DFT results

Task: estimate the DFT (PBEsol) result for CsRb3TeHI (space group Imm2) (+3% shear strain between [100] and [010]) (remark: without LO-TO splitting).
Answer: top optical phonon 698 cm-1

Task: estimate the DFT (PBEsol) result for Hf2CrN3 (space group Immm) (+1.5% biaxial strain in the (001) plane) (remark: without LO-TO splitting).
Answer: top optical phonon 615 cm-1

Q: What does hybrid DFT (HSE06) give for Y4AsS3 (space group I4/mmm) (remark: without LO-TO splitting)?
A: The top optical phonon is 283 cm-1.

Task: estimate the GFN1-xTB (tight binding) result for AlGa3N4 (space group Pmm2) (remark: without LO-TO splitting).
Answer: top optical phonon 515 cm-1

Task: estimate the DFT (PBEsol) result for Y3RhGa3Si2 (space group P-62m) (remark: without LO-TO splitting).
Answer: top optical phonon 313 cm-1

Q: What does vdW-DF2 give for RbKPdBr4 (space group Pmmm) (remark: without LO-TO splitting)?
A: The top optical phonon is 213 cm-1.

Task: estimate the DFT (PBEsol) result for MgSc2GeO6 (space group P-3m1) (-1.6% (0001) biaxial strain) (remark: without LO-TO splitting).
Answer: top optical phonon 782 cm-1

Task: estimate the DFT (r2SCAN) result for Fe2NiGa inverse Heusler alloy (remark: without LO-TO splitting).
Answer: top optical phonon 275 cm-1

Task: estimate the BEEF-vdW result for alpha′-Ag3In (space group Pm-3m) (remark: without LO-TO splitting).
Answer: top optical phonon 134 cm-1

Q: What does DFT (PBEsol) give for MgMo2Se4 (space group Fd-3m) (remark: not the ground state; without LO-TO splitting)?
A: The top optical phonon is 282 cm-1.

Task: estimate the PET-OMAD-S (machine-learned potential) result for BaNa2La (space group P4/mmm) (remark: without LO-TO splitting).
Answer: top optical phonon 131 cm-1

Task: estimate the DFT (PBEsol) result for CaRhCoP2 (space group I-4m2) (+4.5% [110]/[001] shear strain) (remark: without LO-TO splitting).
Answer: top optical phonon 383 cm-1

Task: estimate the PET-OMAD-S (machine-learned potential) result for L12 Cu3Al (remark: without LO-TO splitting).
Answer: top optical phonon 289 cm-1

Q: What does DFT (r2SCAN) give for ScAl5N6 (space group P31m) (remark: without LO-TO splitting)?
A: The top optical phonon is 778 cm-1.

Task: estimate the hybrid DFT (HSE06) result for LiAgS (space group F-43m) (remark: without LO-TO splitting).
Answer: top optical phonon 254 cm-1

Task: estimate the PET-OMAD-S (machine-learned potential) result for Pb3SiGe4 (space group R3m) (remark: without LO-TO splitting).
Answer: top optical phonon 386 cm-1